First-principles data

formula, symmetry, case, functional, remark, result
an isolated pair of neutral O atoms, -, "lowest electronic state found, the interaction energy over the bare nuclei's repulsion", scalar-relativistic r²SCAN, not checked against measurements; the basis may hold a barely bound electron too tightly, screening function at r = 0.7 Å 0.0276
Al + Mo system (two neutral atoms in free space), -, "lowest-lying state found, measured from the free-atom dissociation limit", scalar-relativistic LDA, not checked against measurements, energy relative to the separated atoms at R = 1.8 Å 1.304 eV; energy relative to the separated atoms at R = 2 Å -0.551 eV; energy relative to the separated atoms at R = 2.2 Å -1.586 eV; energy relative to the separated atoms at R = 2.4 Å -1.860 eV
polar orthorhombic (Pca21) Hf0.5Zr0.5O2 with Mg on 6.25% of the cation sites and compensating vacancies on 3.12% of the O sites, -, "(111) film at 0% biaxial strain, one quasi-random Hf15Zr15Mg2O62 cell, single domain, axis 1 the long one and 3 along the polarization as counted from fluorite", r²SCAN, not checked against measurements, C44 76 GPa; C55 74 GPa; C66 100 GPa
α-cristobalite SiO2(101) with 4.9 single silanols per nm², -, "band of the O-H stretch of weakly hydrogen-bonded OH bonded to Si (one mode per cell) at the reacting site after the step O-H* + Hf(OMe)4 → O-Hf(OMe)3* + MeOH, 1.6 nm² cell", rev-vdW-DF2, such values missed their lab check in r2SCAN+rVV10; the product may have lower forms, harmonic wavenumber 3605 1/cm
isolated Mo adatom on Ta(110) under 3% biaxial tensile strain, -, -, RPBE, the same calculation in r2SCAN+rVV10 missed its lab check on metal adatoms, "Ead, free-atom reference (negative for exothermic adsorption) -4.762 eV"
non-crystalline In-Zn oxide of metal composition In:Zn = 1:2, -, "O atom (bonded to 2 In and 1 Zn; 3.51 Å from the defect) at an O vacancy (charge +2; the missing O was bonded to 4 In; nearest metals In at 2.4 Å, In at 2.4 Å, In at 2.5 Å, In at 2.7 Å and Zn at 3.0 Å)", LAK on r²SCAN geometries, such values missed their lab check; a learned potential made the glass; the structure isn't a minimum in HSE06, ¹⁷O C_Q 3.08 MHz
clean Cu(111), -, "surface Cu atom (bonded to 9 Cu, and to N of the adsorbate; 0.1 Å above the adsorbate-free surface's top heavy atom; one of 2 alike) beside intact adsorbed NF2, coverage 1.14 × 10¹⁴ cm⁻²", r²SCAN on r²SCAN+rVV10 geometries, -, "initial-state Bader charge of Cu (no core hole) 0.17 e; Bader atomic charge q(Cu) in the core-hole final state, hole charge counted 0.65 e"
cation-codoped polar orthorhombic HfO₂ containing La (3.12% of cation sites) and Ta (3.12% of cation sites), -, "σ = 0, Hf₃₀LaTaO₆₄ SQS (one configuration), homogeneous P reversal through Pbcm, O anions traversing the metal planes", GGA-PBEsol, the same calculation in r2SCAN+rVV10 missed its lab check; real films switch at far lower fields, "intrinsic coercive field from the maximum slope of the switching path, forward 18.6 MV/cm; intrinsic coercive field from the maximum slope of the switching path, backward 19.8 MV/cm"
monoclinic HfO₂, P2₁/c, "N-F pair (Nᵢ–F_O), charge 0, at a 3-fold site of O, C1 symmetry, atom: the defect's F, with 3 Hf and 6 O as neighbours", r²SCAN, -, Einstein wavenumber ν̃_E in the stiffest direction with the remaining atoms held fixed 477 1/cm; middle principal Einstein frequency of the atom with the rest of the lattice held fixed 399 1/cm; lowest principal Einstein frequency of the atom with the rest of the lattice held fixed 282 1/cm
wurtzite ZnO, -, "Zn vacancy defect, charge -1, spin 1/2, about Cs symmetry, nucleus: Zn with 4 O at 1.96 to 1.98 Å, 4.82 Å from the atom with the most spin, mean of 2 alike", PBEsol on HSE06 geometries, the isotropic part lacks core polarization, ⁶⁷Zn isotropic hyperfine interaction A_iso -2.78 MHz; b(⁶⁷Zn) (hyperfine convention A∥ = a + 2b) 0.40 MHz
"AlMe3 adsorbed on hydroxylated hexagonal La2O3(0001), with 10.0 OH per nm²", -, "coverage 0.83 × 10¹⁴ cm⁻², molecular state", r²SCAN+rVV10, "not checked against measurements; one of several forms of this termination; the surface is metastable, as it has a lower form; a bond of the surface opens", energy of adsorption from one-half of an isolated hexamethyldialuminum molecule -1.77 eV
"one Ni atom on free-standing monolayer 1H-MoS2 with two S vacancies, one in each face and as close as they can be, at 2% biaxial tension", -, -, r²SCAN+rVV10, not checked against measurements; the top is a crossing of two electronic states, penetration barrier through the sheet from the landing site 1.21 eV
Si vacancy with added 2 H near the interface of SiO2 on Si(001) (model 3), -, "Si side of interface 1, d = 3.4 Å", r²SCAN, one site in one model; this method missed its lab check, "Si-H bond length, charge state 0 1.491 Å; harmonic-approximation Si-H stretch wavenumber ν̃ at q = 0 2142 1/cm; fundamental Si-H stretch frequency (anharmonic), charge state 0 2057 1/cm; harmonic Si-D stretching-mode wavenumber in the 0 charge state 1541 1/cm; anharmonic Si–D stretching-mode wavenumber (q = 0) 1497 1/cm"
"bare Si(100), with buckled dimers (p(2×2))", -, "Si atom (bonded to 3 C and Cl) of intact adsorbed SiMe3Cl, coverage 0.85 per nm²", PBEsol ΔSCF on r²SCAN+rVV10 geometries, "its lab check passed, but had no case like this; at best metastable, as a reacted form is lower; less sure, as electrons probably drifted into a level that the hole pulls down", binding energy Eb of the silicon 2p3/2 level with respect to the vacuum level of the surface without adsorbates (calibrated to one measured line) 106.82 eV; Si 2p3/2 CLS relative to the substrate component 2.48 eV
Si₀.₅Ge₀.₅(100)(2×1) surface with one hydrogen atom bonded to each end of every dimer, -, "surface Ge atom (bonded to H and 2 Ge, and to Cl of the adsorbate; level with the adsorbate-free surface's top heavy atom) beside reacted SOCl2 (split into ClOS (on Si) and Cl (on Ge)), coverage 0.82 × 10¹⁴ cm⁻²", r²SCAN+rVV10, one random arrangement of the alloy; other products may be lower, interatomic distance between bonded Ge and H atoms 1.54 Å; shortest Ge–Ge bond length 2.43 Å; maximum bond distance r_max(Ge–Ge) 2.44 Å; d(Ge–Cl_ads) 2.19 Å
Si segregating to the (21-31) twin boundary of hexagonal close-packed Ru, -, Γ = 1/0.93 atoms/nm², RPBE, only its sign in r2SCAN was checked against measurements, "effect of solute on work of separation, per solute atom, Rice-Wang (positive = cohesion-enhancing, negative = embrittling), ground-state solute site on either fracture surface -0.60 eV"
gas-phase reaction CH2C(OH)CHCO → CH2C(CH)OH + CO, -, -, RPBE//PBE0-D3(BJ), "not checked against measurements; a species has a lower, rearranged form", enthalpy of reaction at 298 K 284.9 kJ/mol
SiBrI* dissociation to SiI* + Br* over the hexagonal MoSi₂(10-11) surface with Si termination, -, -, optB88-vdW//rev-vdW-DF2, the same calculation in rev-vdW-DF2 missed its lab check; the surface itself rearranges, forward activation barrier from the adsorbed reactant 0.28 eV
4H-SiC, P63mc, "B on C's site next to interstitial F, 4H polytype, charge +1, spin 1/2, on the quasi-cubic site of C, about Cs symmetry, nucleus: Si with 3 C at 1.84 to 1.87 Å and 1 B at 2.08 Å, 2.08 Å from the atom with the most spin", PBEsol on HSE06 geometries, the isotropic part lacks core polarization, ²⁹Si isotropic hf coupling (Axx + Ayy + Azz)/3 -32.7 MHz; axial spin-dipolar term b of the ²⁹Si A-tensor (A∥ = a_iso + 2b) -22.8 MHz
"bcc-W(110)/rs-TaN(111)/bcc-W(110) with an N-terminated, 7-atomic-layer TaN film", -, "bottom/middle/top, surface cell ratio 6:5:6, ε_max = 1.3%, in-plane rotation of close-packed rows between adjacent crystals 19° (lower interface), 19° (upper interface)", PBEsol with spin–orbit coupling + Landauer transport, the same calculation in r2SCAN missed its lab check on sharp joins of pure metals; an idealized interface; a lower structure may exist, areal resistance 3.77 fΩ m²; 1 − T̄ (T̄ = mean electron transmission probability) 73.8 %; specific Landauer conductance (per unit area) 0.1958 ×10¹⁵ S/m²
gas-phase dissociation WO2Me2⁻ → WO2Me + CH3⁻, -, -, ωB97M-V//ωB97X-D3(BJ), not checked against measurements, 0 K dissociation energy 4.80 eV
α-Ga₂O₃, R-3c, Cl at an interstitial site, r²SCAN with HSE06 band edges, a lower state may be missing; an unsure finite-size correction; the host's gap may be too narrow; the carriers probably lie mostly on the host's atoms, (3+/+) thermodynamic transition level above the valence band edge 1.52 eV; (3+/+) thermodynamic transition level below the conduction band edge 3.11 eV
AlH(CH₃)I on Al-terminated γ-TiAl(110), -, -, RPBE//rev-vdW-DF2, "the same calculation in rev-vdW-DF2 missed its lab check; some starts fell apart, so it may be short-lived", "adsorption energy (negative values indicate binding) -1.24 eV; formation energy relative to Al(s), CH₄(g), HI(g) and H₂(g) -1.14 eV"
surface reaction NH₂(ads) + O(ads) → NH(ads) + OH(ads) on Al/Ni-terminated NiAl(110), -, -, RPBE//rev-vdW-DF2, a lower minimum lies just before the saddle, transition-state energy relative to the separately adsorbed reactants 1.17 eV